Computed values

Q: What does PBEsol+D3(BJ) give for a silver dopant on a calcium site (Ag_Ca) in brownmillerite-type Ca2Al2O5 (substitution level 1/8)?
A: The cell spin magnetic moment is 1 μB and the largest single-site spin moment (m_max) is 0.359 μB.

Task: estimate the DFT-r2SCAN result for a neutral Sb vacancy (site 2 of 2) in La8Sb5Te (I-4) (28-atom cell, from the pure elements).
Answer: ΔEf 4.16 eV

Task: estimate the DFT-PBEsol result for TaNbP4 (P-1).
Answer: ΔH_mix relative to NbP2 (C2/m) and TaP2 (C2/m) -0.768 meV atom⁻¹

Q: What does DFT-r2SCAN give for a magnesium dopant on a zinc site (Mg_Zn) in Ag4Zn (C2/m) (substitution level 1/7)?
A: The DOS within ~0.4 eV of EF is 0.256 states/eV per atom.